Simulation summary

vdW-DF-C09 gives Sc4ZnCd3Sn4 [Imm2] (remark: doubtful: it includes the strain energy of another functional's geometry) a formation energy from the elements of -0.40 eV atom⁻¹.
DFT-r2SCAN predicts that gallium indium antimonide (Ga$_2$InSb$_2$) [P$\bar{3}$m1] has a ρ of 6.007 g/cm3, a mean distance to the closest neighbouring atom of 2.893 Å, an a-axis lattice constant of 4.609 Å, a lattice constant c of 7.480 Å and an average of the 7 shortest interatomic distances from the Ga site of 3.025 Å.